crystal & space group & system & theory & result & observed \\
\hline
potassium iodate & R3c & - & RS-DDH & computed band-gap energy 5.14 eV & KIO3 (P1): optical gap = 4.02 eV (single crystal, 298 K, optical absorption edge) \\
WTa2VC3 & R3m & - & HSE & near-Fermi-level density of states (DOS, window half-width ≈ 0.2 eV) 0.311 states/eV per atom & - \\
MgCdTe2 & P-4m2 & - & r2SCAN+D3(BJ) & atomic volume 33.8 Å3/atom & - \\
Ba$_2$GaO$_3$Cl & P4/nmm & same cell size and shape as Ba$_2$InO$_3$Cl & sX-LDA & computed lowest direct band-gap energy E$_{dir}$ 2.871 eV & - \\